First-principles data

* Al4N3P (space group Pm, No. 6): DFT (r2SCAN) lattice constant a 5.286 Å, b lattice parameter 3.276 Å, c 5.751 Å, density ρ 3.017 g/cm³, mean distance to the closest neighbouring atom 1.944 Å, interaxial angle β in the conventional cell 90.52 degrees
* RbKTe (space group P4/nmm): DFT (PBEsol) c33 27.03 GPa, c44 6.31 GPa, Voigt-Reuss-Hill Poisson ratio ν_VRH 0.288, polycrystalline longitudinal sound velocity 2.607 km s⁻¹, transverse wave speed cT in a polycrystalline solid 1.423 km s⁻¹, Debye temperature from elastic wave velocities 134.9 K